{"formula": "Hf2ZrCoCu2Al3", "sg": "Amm2", "case": "(110) surface, 7.5 Å thick layer", "xc": "SOGGA", "electronic density of states near the Fermi level (within about 0.2 eV) [states/eV per atom]": 0.935}
{"formula": "CuGeAsSe", "sg": "R3m", "xc": "HSE", "electronic density of states near the Fermi level (within about 0.2 eV) [states/eV per atom]": 0.035}
{"formula": "Ti8Ta", "sg": "I4/mmm", "case": "(110) surface, 18.4 Å thick layer", "xc": "r2SCAN+D3(BJ)-ATM", "electronic density of states near the Fermi level (within about 0.2 eV) [states/eV per atom]": 1.712}
{"formula": "NbNi2Al5", "sg": "I4/mmm", "case": "(100) surface, 9.8 Å thick layer", "xc": "r²SCAN", "remark": "doubtful", "electronic density of states near the Fermi level (within about 0.2 eV) [states/eV per atom]": 0.324}
{"formula": "TiVO4", "sg": "C2221", "case": "(110) surface, 9.2 Å film", "xc": "WC", "electronic density of states near the Fermi level (within about 0.2 eV) [states/eV per atom]": 0.305, "degree of spin polarisation around E_F [%]": 98.66, "maximum spin magnetic moment on a single atom [μ_B]": 1.547}
{"formula": "Co3Pd", "sg": "P6_3/mmc", "case": "(0001) surface, 8.2 Å thick layer", "xc": "r²SCAN", "electronic density of states near the Fermi level (within about 0.2 eV) [states/eV per atom]": 0.696, "maximum spin magnetic moment on a single atom [μ_B]": 2.073}
{"formula": "Rh2Pt", "sg": "P-3m1", "xc": "r²SCAN", "electronic density of states near the Fermi level (within about 0.2 eV) [states/eV per atom]": 1.517, "average v_F [10⁵ m/s]": 4.287}
{"formula": "Ta2WC3", "sg": "I4/mmm", "case": "(001) surface, 13.2 Å film", "xc": "LDA", "electronic density of states near the Fermi level (within about 0.2 eV) [states/eV per atom]": 0.413}
{"formula": "SrRhZn", "case": "(100) film, around 9 Å in thickness, indices relative to the ordered structure's axes, outermost Rh exchanged for Ru", "xc": "rVV10", "electronic density of states near the Fermi level (within about 0.2 eV) [states/eV per atom]": 0.699, "degree of spin polarisation around E_F [%]": 0.81, "maximum spin magnetic moment on a single atom [μ_B]": 0.560}
{"formula": "NbWMoSe6", "sg": "Cm", "case": "sheet, 2-layer", "xc": "rev-vdW-DF2", "remark": "doubtful: the average over energy may be far from the value at the Fermi level itself, and can even change the other way", "electronic density of states near the Fermi level (within about 0.2 eV) [states/eV per atom]": 0.479}
{"formula": "MoIr2Al", "sg": "P4/mmm", "case": "(110) surface, 8.0 Å thick layer", "xc": "rev-vdW-DF2", "electronic density of states near the Fermi level (within about 0.2 eV) [states/eV per atom]": 0.764}
{"formula": "Hf3TiIn", "sg": "Cmcm", "case": "(110) surface, 8.1 Å thick layer", "xc": "vdW-DF3-opt2", "electronic density of states near the Fermi level (within about 0.2 eV) [states/eV per atom]": 1.460}
{"formula": "LiCaCoH6", "case": "(110) film, thickness ≈ 9 Å, Cl substituted for the outermost H", "xc": "r²SCAN", "electronic density of states near the Fermi level (within about 0.2 eV) [states/eV per atom]": 0.072}
{"formula": "ScNbC2", "sg": "P6_3/mmc", "case": "(11-20) surface, 8.0 Å thick layer", "xc": "r2SCAN+rVV10", "electronic density of states near the Fermi level (within about 0.2 eV) [states/eV per atom]": 0.463}
{"formula": "FeCo2", "sg": "C2/m", "case": "(110) surface, 10.2 Å film", "xc": "HSE", "electronic density of states near the Fermi level (within about 0.2 eV) [states/eV per atom]": 0.311, "maximum spin magnetic moment on a single atom [μ_B]": 3.355}
{"formula": "Sc3Sb2Te", "sg": "C2/m", "case": "(010) surface, 12.3 Å thick layer", "xc": "r2SCAN+SOC", "electronic density of states near the Fermi level (within about 0.2 eV) [states/eV per atom]": 0.652}